Calculated properties

When the reaction [C2H5S2]* + Ru(tmm)(CO)3 → [C2H5S2]Ru(tmm)(CO)2* + CO (Ru(tmm)(CO)3 = tricarbonyl(trimethylenemethane)ruthenium) at a full inhibitor layer of 1,2-ethanedithiol (bound by ethanedithiol + NH2* → C2H5S2* + NH3; 3.4 per nm²), less one molecule per cell, on amorphous Si3N4 with 4.3 NH2 and 4.3 NH per nm² (1.16 nm² cell) is calculated with r²SCAN+rVV10 (remark: an unconfirmed saddle; one patch of a glass that a learned potential made; the reference layer relaxed to a lower form; the slab has a lower form), the Bader charge of the reacting S atom at the transition state is 0.02 e, the Bader charge of the reacting Ru atom at the transition state is 0.85 e and the Bader charge of the reacting C atom at the transition state is 1.10 e.

When the reaction [C2H5S]* + Ru(tmm)(CO)3 → [C2H5S]Ru(tmm)(CO)2* + CO (Ru(tmm)(CO)3 = tricarbonyl(trimethylenemethane)ruthenium) at a full inhibitor layer of diethyl sulfide (bound by Et2S → C2H5S* + C2H5*; 2.2 per nm²), less one molecule per cell, on clean TiN(100) (supercell area of 1.78 nm²) is calculated with r²SCAN+rVV10 (remark: a spectator ligand has slipped on or left its metal; an unconfirmed saddle), the Bader charge of the reacting S atom at the transition state is -0.46 e, the Bader charge of the reacting Ru atom at the transition state is 0.90 e and the Bader charge of the reacting C atom at the transition state is 1.15 e.

We ran r²SCAN+rVV10 on the reaction C4H9S* → C4H8 + SH* at a full inhibitor layer of butanethiol (bound by BuSH → C4H9S* + ½ H2; 5.7 per nm²) on bare Ir(111) (1.59 nm² cell) (remark: a structure isn't fully relaxed) and found that its Bader charge of the reacting S atom at the transition state is -0.37 e and its Bader charge of the reacting H atom at the transition state is 0.17 e.

When the reaction [C2H4S2]H* + Hf(NMe2)4 → [C2H4S2]Hf(NMe2)3* + HNMe2 (Hf(NMe2)4 = tetrakis(dimethylamido)hafnium) at a full inhibitor layer of 1,2-ethanedithiol (bound by ethanedithiol + OH* → C2H5S2* + H2O; 3.3 per nm²) on amorphous HfO2 with 6.7 OH per nm² (1.19 nm² cell) is calculated with r²SCAN+rVV10 (remark: one patch of a glass that a learned potential made), the Bader charge of the reacting S atom at the transition state is -0.40 e, the Bader charge of the reacting H atom at the transition state is 0.23 e, the Bader charge of the reacting Hf atom at the transition state is 2.43 e and the Bader charge of the reacting N atom at the transition state is -1.22 e.

When the reaction C6H5S* + H2O → PhSH + OH* at a full inhibitor layer of benzenethiol (bound by PhSH → C6H5S* + ½ H2; 5.4 per nm²) on clean copper (111) surface (supercell area of 1.48 nm²) is calculated with r²SCAN+rVV10, the Bader charge of the reacting S atom at the transition state is -0.31 e, the Bader charge of the reacting O atom at the transition state is -1.16 e and the Bader charge of the reacting H atom at the transition state is 0.35 e.

We ran r²SCAN+rVV10 on the reaction C4H9S* + H2O → BuSH + OH* at a full inhibitor layer of butanethiol (bound by BuSH → C4H9S* + ½ H2; 6.1 per nm²) on clean tungsten (110) surface (supercell area of 1.48 nm²) and found that its Bader charge of the reacting S atom at the transition state is -0.34 e, its Bader charge of the reacting O atom at the transition state is -1.20 e and its Bader charge of the reacting H atom at the transition state is 0.31 e.

We ran r²SCAN+rVV10 on the reaction [C6H13S]* + MoO2Cl2 → Cl* + [C6H13S]MoO2Cl* at a full inhibitor layer of hexanethiol (bound by HexSH → C6H13S* + ½ H2; 5.9 per nm²), less one molecule per cell, on clean molybdenum (110) surface (supercell area of 1.54 nm²) (remark: the reference layer relaxed to a lower form) and found that its Bader charge of the reacting S atom at the transition state is -0.63 e and its Bader charge of the reacting Cl atom at the transition state is -0.64 e.

When the reaction [C2H5S2]* + Ru(tmm)(CO)3 → [C2H5S2]Ru(tmm)(CO)2* + CO (Ru(tmm)(CO)3 = tricarbonyl(trimethylenemethane)ruthenium) at a full inhibitor layer of 1,2-ethanedithiol (bound by ethanedithiol → C2H5S2* + ½ H2; 3.2 per nm²) on bare Ru(0001) (1.57 nm² cell) is calculated with r²SCAN+rVV10, the Bader charge of the reacting S atom at the transition state is -0.36 e, the Bader charge of the reacting Ru atom at the transition state is 0.84 e and the Bader charge of the reacting C atom at the transition state is 0.55 e.